compound; space group; method; r2SCAN band gap without spin-orbit coupling [eV]
At1 Ca2 K1 O6; R3, rhombohedral; r²SCAN; 1.76
C8H12Br4Se; P-1, triclinic; r²SCAN; 2.60
BaHf(BO3)2; R-3c; r²SCAN; 5.40
Ba2Ag2Se3 (barium silver selenide); C2/m, monoclinic; r²SCAN; 1.60
Cl2 I1 O2 Rb1; Cmcm, orthorhombic; r²SCAN; 3.75
Tl2MgCdBr6 (thallium magnesium cadmium bromide); R-3, rhombohedral; r²SCAN; 2.81
Ac1 Br6 Sb1; C2/m, monoclinic; r²SCAN; 2.83
C12H16K2MgN12O16; C2/m, monoclinic; r²SCAN; 5.01